Simulation summary

Q: What does r2SCAN+U give for LiPbMnO₄ in #74?
A: The nearest neighbours (Li–O) is 1.93 Å, the nearest neighbours (Mn–O) is 1.96 Å and the nearest neighbours (Pb–O) is 2.15 Å.

Q: What does r2SCAN+rVV10 give for C₁₂H₃₂Cl₂MgN₄O₆ in #2?
A: The nearest neighbours (H–O) is 0.98 Å, the nearest neighbours (H–C) is 1.09 Å, the nearest neighbours (C–O) is 1.24 Å, the nearest neighbours (N–C) is 1.33 Å, the nearest neighbours (Mg–O) is 2.02 Å and the nearest neighbours (H–Cl) is 2.13 Å.

Q: What does DFT (r2SCAN) give for Zn2InSn2 in P4/mbm?
A: The nearest neighbours (Zn–Zn) is 2.49 Å, the nearest neighbours (Zn–Sn) is 2.88 Å and the nearest neighbours (Zn–In) is 2.92 Å.

Task: estimate the DFT (r2SCAN) result for Tl₂Ni(CN)₄ in #14.
Answer: nearest neighbours (C–N) 1.16 Å, nearest neighbours (Ni–C) 1.84 Å and nearest neighbours (Tl–N) 2.80 Å

Task: estimate the r2SCAN+U result for YbPuO₄ in #166.
Answer: nearest neighbours (Pu–O) 2.12 Å and nearest neighbours (Yb–O) 2.28 Å

Q: What does r2SCAN+rVV10 give for Tb₇IrBr₁₂ in #148?
A: The nearest neighbours (Tb–Ir) is 2.66 Å and the nearest neighbours (Tb–Br) is 2.82 Å.

Task: estimate the r2SCAN+rVV10 result for C₆H₆NO₆PZn in #11.
Answer: nearest neighbours (H–O) 0.98 Å, nearest neighbours (H–C) 1.08 Å, nearest neighbours (C–O) 1.23 Å, nearest neighbours (N–C) 1.34 Å, nearest neighbours (C–C) 1.38 Å and nearest neighbours (P–O) 1.52 Å

Task: estimate the DFT (r2SCAN) result for Ni12GaSn3 in P4/mmm.
Answer: nearest neighbours (Ni–Ga) 2.48 Å, nearest neighbours (Ni–Ni) 2.48 Å and nearest neighbours (Ni–Sn) 2.59 Å

Task: estimate the r2SCAN+rVV10 result for RbTlIn₂Br₈ in #82.
Answer: nearest neighbours (In–Br) 2.53 Å, nearest neighbours (Tl–Br) 3.36 Å and nearest neighbours (Rb–Br) 3.42 Å

Q: What does DFT (r2SCAN) give for Fe₅Ir₆Ga in #65?
A: The nearest neighbours (Fe–Ir) is 2.58 Å and the nearest neighbours (Ir–Ga) is 2.59 Å.

Q: What does DFT (r2SCAN) give for YAu4In in P4/mmm?
A: The nearest neighbours (Au–Au) is 2.90 Å, the nearest neighbours (Au–In) is 2.93 Å and the nearest neighbours (Y–Au) is 3.01 Å.

Q: What does DFT (r2SCAN) give for Ta₁₄NbV in #65?
A: The nearest neighbours (Ta–V) is 2.80 Å, the nearest neighbours (Ta–Nb) is 2.81 Å and the nearest neighbours (Ta–Ta) is 2.84 Å.

Q: What does DFT (r2SCAN) give for TiVAl₆ in #123?
A: The nearest neighbours (Al–Al) is 2.67 Å, the nearest neighbours (Ti–Al) is 2.67 Å and the nearest neighbours (V–Al) is 2.67 Å.

Q: What does DFT (r2SCAN) give for HfZrPt in #123?
A: The nearest neighbours (Hf–Pt) is 2.87 Å and the nearest neighbours (Zr–Pt) is 2.89 Å.

Q: What does DFT (r2SCAN) give for RbIrF₆ in #2?
A: The nearest neighbours (Ir–F) is 1.88 Å and the nearest neighbours (Rb–F) is 2.93 Å.

Q: What does DFT (r2SCAN) give for RbLu(SeO₄)₂ in #12?
A: The nearest neighbours (Se–O) is 1.61 Å, the nearest neighbours (Lu–O) is 2.17 Å and the nearest neighbours (Rb–O) is 3.02 Å.

Q: What does DFT (r2SCAN) give for Sr₂PdGe₃ in #69?
A: The nearest neighbours (Pd–Ge) is 2.47 Å and the nearest neighbours (Sr–Ge) is 3.36 Å.

Task: estimate the DFT (r2SCAN) result for PdAg₂Zn in #123.
Answer: nearest neighbours (Ag–Ag) 2.76 Å and nearest neighbours (Pd–Zn) 2.76 Å

Q: What does r2SCAN+rVV10 give for HfZr3Bi4 in Pmmn?
A: The nearest neighbours (Hf–Bi) is 3.00 Å and the nearest neighbours (Zr–Bi) is 3.00 Å.

Task: estimate the r2SCAN+U result for V4O3F5 in Cm.
Answer: nearest neighbours (V–O) 1.89 Å and nearest neighbours (V–F) 2.03 Å

Task: estimate the DFT (r2SCAN) result for RbPdPu2S4 in Cmcm.
Answer: nearest neighbours (Pd–S) 2.39 Å, nearest neighbours (Pu–S) 2.75 Å and nearest neighbours (Rb–S) 3.23 Å

Q: What does r2SCAN+rVV10 give for Cs4SrGe3Se9 in R3?
A: The nearest neighbours (Ge–Se) is 2.31 Å, the nearest neighbours (Sr–Se) is 3.10 Å and the nearest neighbours (Cs–Se) is 3.60 Å.

Task: estimate the DFT (r2SCAN) result for Na₃PaU₂N₆ in #12.
Answer: nearest neighbours (U–N) 2.28 Å, nearest neighbours (Pa–N) 2.30 Å and nearest neighbours (Na–N) 2.67 Å

Q: What does r2SCAN+rVV10 give for CuCrTe4 in P2/m?
A: The nearest neighbours (Cu–Te) is 2.56 Å and the nearest neighbours (Cr–Te) is 2.71 Å.